{"formula": "elementary step SiCl2I* + * → SiCl2* + I* on Mo3Si(110) with Si termination", "xc": "rev-vdW-DF2", "Si-I bond length in the transition state (breaking bond) [Å]": 3.21, "modulus of the imaginary harmonic frequency of the transition structure on a rigid slab [cm⁻¹]": 59, "net charge on the adsorbate at the saddle point (Bader partitioning) [e]": -0.51, "zero-point energy contribution to the forward activation barrier [eV]": -0.01}
{"formula": "the reaction SiF3I* → SiF3* + I* on Si-terminated tetragonal WSi2(112)", "xc": "rev-vdW-DF2", "Si-I bond length in the transition state (breaking bond) [Å]": 2.54, "modulus of the imaginary harmonic frequency of the transition structure on a rigid slab [cm⁻¹]": 69, "net charge on the adsorbate at the saddle point (Bader partitioning) [e]": -0.25, "zero-point energy contribution to the forward activation barrier [eV]": -0.02}
{"formula": "SiF2I2(a) → SiF2I(a) + I(a) on the Si-terminated (112) face of the tetragonal polymorph of MoSi2", "xc": "rev-vdW-DF2", "Si-I bond length in the transition state (breaking bond) [Å]": 2.50, "modulus of the imaginary harmonic frequency of the transition structure on a rigid slab [cm⁻¹]": 80, "net charge on the adsorbate at the saddle point (Bader partitioning) [e]": -0.19, "zero-point energy contribution to the forward activation barrier [eV]": -0.02}
{"formula": "elementary step SiI3CH3* + * → SiI2CH3* + I* on TaSi2(10-12) with Si termination", "xc": "rev-vdW-DF2", "Si-I bond length in the transition state (breaking bond) [Å]": 2.81, "modulus of the imaginary harmonic frequency of the transition structure on a rigid slab [cm⁻¹]": 64, "net charge on the adsorbate at the saddle point (Bader partitioning) [e]": -0.22, "zero-point energy contribution to the forward activation barrier [eV]": -0.02}
{"formula": "surface reaction SiBrI2(ads) → SiBrI(ads) + I(ads) on C49-TiSi2(021) with Si termination (lattice parameters a < c < b)", "xc": "rev-vdW-DF2", "remark": "the surface itself rearranges; further bonds break past the saddle", "Si-I bond length in the transition state (breaking bond) [Å]": 3.65, "modulus of the imaginary harmonic frequency of the transition structure on a rigid slab [cm⁻¹]": 19, "net charge on the adsorbate at the saddle point (Bader partitioning) [e]": -0.80, "zero-point energy contribution to the forward activation barrier [eV]": 0.00}
{"formula": "SiF3I(a) → SiF3(a) + I(a) on the (110) face of CsCl-prototype RuSi terminated by both Ru and Si", "xc": "rev-vdW-DF2", "Si-I bond length in the transition state (breaking bond) [Å]": 2.64, "modulus of the imaginary harmonic frequency of the transition structure on a rigid slab [cm⁻¹]": 89, "net charge on the adsorbate at the saddle point (Bader partitioning) [e]": -0.16, "zero-point energy contribution to the forward activation barrier [eV]": -0.02}